Calculated properties

[HSE] Al3BN2P2 [P-4m2]: cell parameter a = 3.318 Å, lattice constant c = 9.315 Å, density = 2.943 g/cc, mean nearest-neighbour distance = 1.954 Å, shortest center-to-vertex distance in the Al coordination polyhedron = 1.927 Å, longest Al bond length in the first coordination shell = 1.943 Å
[GGA-PBEsol] cubic AuCu4Er [F-43m, cubic]: cell parameter a = 7.004 Å, density = 11.95 g/cc, mean nearest-neighbour distance = 2.609 Å; vs expt.: a = 7.079 Å (AuBe5 type, 298 K, annealed at 500 C, value read from a graph, X-ray powder diffraction)
[r²SCAN] trigonal Au2SrYZn2 [P-3m1, trigonal]: cell parameter a = 4.539 Å, lattice constant c = 7.701 Å, density = 8.475 g/cc, mean nearest-neighbour distance = 2.831 Å
[r²SCAN] triclinic CrTa2Ti2 [P-1, triclinic]: cell parameter a = 3.119 Å, lattice parameter b = 5.344 Å, lattice constant c = 5.326 Å, density = 10.42 g/cc, mean nearest-neighbour distance = 2.620 Å, average distance between Cr and its 8 nearest neighbours = 2.624 Å
[r²SCAN] tetragonal MgNOSc [P4/mmm, tetragonal], pressure: 5 GPa: cell parameter a = 3.089 Å, lattice constant c = 4.335 Å, density = 3.985 g/cc, mean nearest-neighbour distance = 2.167 Å, shortest center-to-vertex distance in the Mg coordination polyhedron = 2.167 Å, longest Mg bond length in the first coordination shell = 2.184 Å
[r2SCAN+rVV10] orthorhombic tin monotelluride [Pnma, orthorhombic], under biaxial strain of -3% in the (100) plane: cell parameter a = 12.35 Å, lattice parameter b = 4.288 Å, lattice constant c = 4.626 Å, density = 6.679 g/cc, mean nearest-neighbour distance = 2.956 Å, shortest center-to-vertex distance in the Te coordination polyhedron = 2.956 Å; vs expt.: unstrained SnTe (Fm-3m): density = 6.445 g/cm³ (single crystal, 300 K)
[r²SCAN] tetragonal AlGaIn2Sb4 [P-4m2, tetragonal]: cell parameter a = 4.499 Å, lattice constant c = 12.69 Å, density = 5.261 g/cc, mean nearest-neighbour distance = 2.722 Å
[r²SCAN] Rb2AgAlCl6 [Fm-3m]: cell parameter a = 10.09 Å, density = 3.350 g/cc, mean nearest-neighbour distance = 2.622 Å
[GGA-PBEsol] orthorhombic OTi2Zr [Cmmm, orthorhombic]: cell parameter a = 4.608 Å, lattice parameter b = 8.336 Å, lattice constant c = 3.000 Å, density = 5.848 g/cc, mean nearest-neighbour distance = 2.125 Å, average distance between Ti and its 2 nearest neighbours = 2.066 Å
[r²SCAN] HfSn3O8 [P-4m2], -1.5% uniaxial strain along [001]: cell parameter a = 3.998 Å, lattice constant c = 10.26 Å, density = 6.712 g/cc, mean nearest-neighbour distance = 2.055 Å, shortest center-to-vertex distance in the Hf coordination polyhedron = 2.066 Å, longest Hf bond length in the first coordination shell = 2.124 Å
[r²SCAN] tetragonal lanthanum oxyselenide [I4/mmm, tetragonal], under biaxial strain of +0.5% in the (001) plane: cell parameter a = 4.040 Å, lattice constant c = 12.72 Å, density = 6.218 g/cc, mean nearest-neighbour distance = 2.585 Å, shortest center-to-vertex distance in the Se coordination polyhedron = 3.458 Å, longest Se bond length in the first coordination shell = 4.413 Å
[r²SCAN] monoclinic FMgO [C2/m, monoclinic]: cell parameter a = 6.786 Å, lattice parameter b = 3.257 Å, lattice constant c = 5.364 Å, density = 3.334 g/cc, mean nearest-neighbour distance = 1.853 Å, β angle of the conventional unit cell = 94.66 degrees